First-principles data

reaction Ru(CH2CHCHCH2)(PhEt)* → Ru(CH2CHCHCH2)* + PhEt* on Ru(0001) precovered with 1.3 PhEt per nm², 1.59 nm² cell, PhEt: ethylbenzene
functional: harmonic transition-state theory on optB88-vdW//rev-vdW-DF2
remark: the same calculation in rev-vdW-DF2 missed its lab check on clean surfaces' barriers; an earlier saddle may be higher; may be too fast, as any rise to the separated fragments isn't counted
log10 k_fwd (s⁻¹) at 200 °C: 12.6
log10 k_fwd (s⁻¹) at 300 °C: 12.7
log10 k_fwd (s⁻¹) at 400 °C: 12.8
log₁₀ of the reaction probability per gas-surface collision at 300 °C, without blocking by the layer: 0.0